DFT results

Nb1 S4 Sn1 (P-3m1, no. 164) / DFT-LDA / heat of formation -0.83 eV atom⁻¹
WC-type NbN / WC (remark: doubtful: it includes the strain energy of another functional's geometry) / heat of formation -1.34 eV atom⁻¹; vs experiment: NbN (phase not stated): formation enthalpy -235.1 kJ/mol (298 K)